## H_i defect in amorphous In-W oxide, cation ratio In:W = 5:1, number of atoms: 165, sample index: 6, Fermi level: CBM, reference: ½H2
HSE06 (relaxed in HSE06) results
remark: a learned potential made the glass; not checked against measurements
formation energy at the most stable site in charge state +1: -0.98 eV
formation energy E_f at the most favorable site for charge -1, with the -1 state restricted to the hydride: 0.39 eV

## interstitial H in amorphous In-Hf-Zn oxide (In:Hf:Zn = 3:1:2), 145-atom sample no. 6, Fermi level at the conduction band minimum, against ½H2
HSE06 (relaxed in HSE06) results
remark: a learned potential made the glass; not checked against measurements
formation energy at the most stable site in charge state +1: -1.21 eV
formation energy E_f at the most favorable site for charge -1, with the -1 state restricted to the hydride: 0.33 eV

## oxygen vacancy (V_O) in amorphous indium gallium oxide with In:Ga = 1:2, number of atoms: 180, sample index: 4, Fermi level: CBM, reference: ½O2
HSE06 results
remark: a learned potential made the glass; not checked against measurements
formation energy at the most stable site in charge state +2: 2.18 eV

## H_i defect in amorphous Ga-Zn oxide, cation ratio Ga:Zn = 1:1, number of atoms: 162, sample index: 7, Fermi level: CBM, reference: ½H2
HISS results
remark: a learned potential made the glass; not checked against measurements
formation energy at the most stable site in charge state +1: -0.07 eV

## amorphous indium gallium zinc oxide (In:Ga:Zn = 1:2:1 in atomic ratio) with interstitial hydrogen, number of atoms: 171, sample index: 4, Fermi level: CBM, reference: ½H2
DD-PBE0 results
remark: a learned potential made the glass; not checked against measurements
formation energy of a hydroxyl with two nearby trapped electrons at the most stable site in charge state -1: -0.14 eV

## H interstitial in amorphous SnO2, number of atoms: 156, sample index: 3, Fermi level: CBM, reference: ½H2
r²SCAN results
remark: a learned potential made the glass; not checked against measurements; includes a lasting rearrangement of the glass
formation energy of a hydroxyl with two nearby trapped electrons at the most stable site in charge state -1: -0.12 eV